Within r2SCAN+rVV10, the band of the twist of NH2 bonded to two Si (mixed with the Mo-N stretch of N bonded to Mo and Si; Si-N stretch of N bonded to Mo and Si; the lower in wavenumber of 2 such; one mode per cell) at the reacting site after the step N-MoF5* + NH3 → N-MoF4(NH2)* + HF (earlier: MoF6 binds at N-H and loses F as HF; one surface proton had also moved) on β-Si3N4(0001) with 6.0 NH2 and 6.0 NH per nm² (1.5 nm² cell) (remark: the product may have lower forms) is found to have a share of the named motion in the band of 36 %.
Within r2SCAN+rVV10, the band of the Si-N stretch of N bonded to two C and two Si (mixed with the N-C stretch of CH2 bonded to C and N; one mode per cell) at the reacting site after the step Hf(NEtMe)4 → Hf(NEtMe)3* + NEtMe* on bare α-quartz SiO2(0001), closed by siloxane bridges (1.4 nm² cell) (remark: the product may have lower forms; less sure, as it couples to atoms that were held) is found to have a share of the named motion in the band of 18 %.
The band of the bend of NH bonded to two Si (mixed with the wag of NH2 bonded to Si; the lower in wavenumber of 2 such; one mode per cell) at the reacting site after the step N-H* + SiMe3(NMe2) → N-SiMe3* + HNMe2 on Si(100)-2×1 saturated with one NH2 and one H per dimer (NH2 groups aligned on one side of the row) (1.2 nm² cell) was studied in r2SCAN+rVV10 (remark: the product may have lower forms), where its share of the named motion in the band equals 54 %.
Within r2SCAN+rVV10, the band of the rock of CH3 bonded to Si (the highest in wavenumber of 3 such; 3 modes per cell) at the reacting site after the step SiMe3(NMe2) → SiMe3* + NMe2* on pristine m-HfO2(-111) surface (1.3 nm² cell) (remark: the product may have lower forms) is found to have a share of the named motion in the band of 70 %.
The band of the Mo-O stretch of O bonded to two Al and Mo (mixed with the skeletal bend at Al bonded to six O; one mode per cell) at the reacting site after the step O-H* + MoOCl4 → O-MoOCl3* + HCl on hydroxylated α-Al2O3(0001) with a bridging OH density of 15.3 nm⁻² (1.4 nm² cell) was studied in r2SCAN+rVV10 (remark: the product may have lower forms; less sure, as it couples to atoms that were held), where its share of the named motion in the band equals 35 %.